Within LDA, the (11-20) surface of VMo2CrN4 (P3m1) (4.2 Å film) is found to have a work function φ of 4.57 eV.
monoclinic Pd3Zn2O8(110) surface (C2/m, No. 12) (10.0 Å thick film) was studied in PBEsol, where its electron affinity equals 6.32 eV.